Computed values

Within transition-state theory on HSE06-D3(BJ)//r2SCAN+rVV10, (cyclopentadienyl)tris(dimethylamido)hafnium adsorbed on a full inhibitor layer of (dimethylamino)trimethylsilane (bound by SiMe3(NMe2) + H* → SiC3H9* + C2H7N; 2.8 per nm²), less one molecule per cell, on non-crystalline SiO₂ with 4.1 surface OH groups per square nanometer (cell footprint 1.45 nm², gas pressure set to 10 Pa) (remark: not checked against measurements; one patch of a glass that a learned potential made; the slab has a lower form; with estimated vibrations) is found to have a log₁₀ of the equilibrium fractional surface coverage of the undissociated molecule at 250 °C, reactions excluded of -8.2.
Within transition-state theory on rev-vdW-DF2//r2SCAN+rVV10, HfCl4 adsorbed on a full inhibitor layer of iodoethane (bound by EtI → C2H4* + I* + ½ H2; 2.5 per nm²) on bare Ru(0001) slab (cell footprint 1.57 nm², gas pressure set to 10 Pa) (remark: not checked against measurements; the inhibitors move aside, over an unknown barrier; with estimated vibrations) is found to have a log₁₀ of the equilibrium fractional surface coverage of the undissociated molecule at 250 °C, reactions excluded of -10.9.
Within transition-state theory on HSE06-D3(BJ)//r2SCAN+rVV10, diethyl sulfide adsorbed on amorphous Si₃N₄, surface groups: 4.3 NH₂/nm² + 4.3 NH/nm² (cell footprint 1.16 nm², gas pressure set to 10 Pa) (remark: not checked against measurements; one patch of a glass that a learned potential made; the slab has a lower form) is found to have a log₁₀ of the equilibrium fractional surface coverage of the undissociated molecule at 250 °C, reactions excluded of -5.7.
Trimethylaluminium adsorbed on a full inhibitor layer of acetic acid (bound by AcOH → C2H3O2* + ½ H2; 7.4 per nm²), less one molecule per cell, on bare W(110) slab (cell footprint 1.48 nm², gas pressure set to 10 Pa) was studied in transition-state theory on optB88-vdW//r2SCAN+rVV10 (remark: not checked against measurements; a better pose may have been missed; the inhibitors move aside, over an unknown barrier; with estimated vibrations), where its log₁₀ of the equilibrium fractional surface coverage of the undissociated molecule at 250 °C, reactions excluded equals -13.3.
MoF6 adsorbed on a full inhibitor layer of butylphosphonic acid (bound by BuPO3H2 + OH* → PC4H10O3* + H2O; 5.4 per nm²), less one molecule per cell, on non-crystalline Al₂O₃ with 7.2 surface OH groups per square nanometer (cell footprint 1.11 nm², gas pressure set to 10 Pa) was studied in transition-state theory on HSE06-D3(BJ)//r2SCAN+rVV10 (remark: not checked against measurements; one patch of a glass that a learned potential made; the reference layer relaxed to a lower form; the slab has a lower form; with estimated vibrations), where its log₁₀ of the equilibrium fractional surface coverage of the undissociated molecule at 400 °C, reactions excluded equals -5.5.